DFT results

DFT (PBEsol) gives BeZn3Te4 (P3m1) (remark: without LO-TO splitting) a top optical phonon of 462 cm⁻¹.
r2SCAN meta-GGA predicts that B1 ScS ((110) biaxial strain, ε = -1.5%) (remark: without LO-TO splitting) has a top optical phonon of 346 cm⁻¹.
DFT (PBE) predicts that CsInHf2O6 (P4/mmm, #123) (under 6 GPa pressure) (remark: without LO-TO splitting) has a top optical phonon of 872 cm⁻¹.
PBE+D3 gives InNa2AgO2 (I4mm, #107) (remark: without LO-TO splitting) a top optical phonon of 504 cm⁻¹.